Simulation summary

1. HfWSeTe3 in Pm: PBEsol (remark: doubtful: it includes the strain energy of another functional's geometry) formation energy per atom -0.4 eV atom⁻¹
2. Cu1 Ge4 Ir8 Li3 in I4/mmm, tetragonal: mBEEF (remark: doubtful: it includes the strain energy of another functional's geometry) formation energy per atom -0.2 eV atom⁻¹
3. S3 Sb1 Sc4 in I4/mmm, tetragonal: PBEsol formation energy per atom -1.6 eV atom⁻¹
4. B1 Ga1 V2 in P6_3/mmc, hexagonal: RPA@r2SCAN formation energy per atom -0.4 eV atom⁻¹
5. C3 Ge1 Hf5 Ta1 in P3m1, trigonal: r2SCAN-L (remark: doubtful: it includes the strain energy of another functional's geometry) formation energy per atom -0.6 eV atom⁻¹
6. Hf2 Nb1 Se3 Te3 in P3m1, trigonal: rev-vdW-DF2 formation energy per atom -0.9 eV atom⁻¹
7. Cr2 Hf1 N5 Ti2 in R3m, rhombohedral: r2SCAN formation energy per atom -1.5 eV atom⁻¹
8. lutetium pyrosilicate (Lu2Si2O7) in Fd-3m, cubic: MACE-MPA-0 (machine-learned potential) formation energy per atom -3.3 eV atom⁻¹
9. θ-manganese mononitride: RPA@PBEsol (remark: doubtful: it includes the strain energy of another functional's geometry) formation energy per atom -0.3 eV atom⁻¹
10. Ag1 Cu1 Se4 Y2 in C2/m, monoclinic, C2/m configuration, 100% heteroatomic pairs: optB88-vdW (remark: doubtful: it includes the strain energy of another functional's geometry) formation energy per atom -1.3 eV atom⁻¹
11. Fe1 Hf1 Pt1 Si2 in I-4m2, tetragonal: LDA formation energy per atom -0.8 eV atom⁻¹
12. Au5Bi in P2/m: PBEsol formation energy per atom 0.1 eV atom⁻¹
13. Ag1 Cr4 S8 Zn1 in F-43m, cubic: PET-OMat-S (machine-learned potential) formation energy per atom -0.7 eV atom⁻¹
14. Ni7 Pt1 Sn8 in P-3m1, trigonal: PBEsol formation energy per atom -0.3 eV atom⁻¹
15. Zr6PdSe2 in P-62m: PBEsol formation energy per atom -0.8 eV atom⁻¹
16. Rb3 Se1 Ta1 Te3 in R3m, rhombohedral: r2SCAN formation energy per atom -1.1 eV atom⁻¹
17. Ga1 Ni3 Pt4 in I4/mmm, tetragonal: r2SCAN (remark: doubtful: it includes the strain energy of another functional's geometry) formation energy per atom -0.3 eV atom⁻¹
18. Ag1 Te2 Y1 in I-42d, tetragonal: r2SCAN formation energy per atom -0.9 eV atom⁻¹
19. Al2 Co1 In1 in Cmcm, orthorhombic: r2SCAN formation energy per atom -0.2 eV atom⁻¹
20. YbCuIn2 in Cmcm: r2SCAN (remark: doubtful) formation energy per atom -0.4 eV atom⁻¹
21. Fe7Mn in Cmmm: MACE-MPA-0 (machine-learned potential) formation energy per atom 0.0 eV atom⁻¹
22. Al5 Ni3 Rh1 Ru1 in P4mm, tetragonal: PET-OMat-S (machine-learned potential) formation energy per atom -0.7 eV atom⁻¹
23. Ag2 Au1 Ni3 Pd3 Sn6 in R3, rhombohedral: r2SCAN+rVV10 formation energy per atom -0.3 eV atom⁻¹
24. ordered Mg0.5Zn1.5CuSi in P3m1, trigonal: r2SCAN formation energy per atom 0.1 eV atom⁻¹